According to PBEsol, CsYSe2 [R-3m] has a mean atomic volume of 31.3 Å³ per atom.